Calculated properties

According to r²SCAN, the (001) surface of neighborite (NaMgF3) (8.0 Å film) has a calculated min. direct gap of 6.734 eV.
According to r2SCAN+D4, a neutral B vacancy in BSbO4 [I-4] (24-atom cell) has a net μ_spin per cell of 3 Bohr magnetons and a maximum local spin moment of 0.557 Bohr magnetons.
At the PBE+D3(BJ) level, an ultrathin sheet of Mo3Se2S4 [P1, triclinic] (1 layer) shows an E_vac − E_VBM of 5.63 eV.
At the PBE level, a neutral Si vacancy (V(Si)) in Mg2SnSiN4 [I-4, tetragonal] (40-atom cell) shows a net μ_spin per cell of 4 Bohr magnetons and a maximum local spin moment of 0.606 Bohr magnetons.